DFT results

## CdAlInO4 (Imma)
HSE06 results
formation energy: -1.98 eV per atom

## IrGaO4 (No. 109)
r²SCAN+D3(BJ)-ATM+SOC results
density of states within about 0.4 eV of the Fermi level: 0.338 states/eV per atom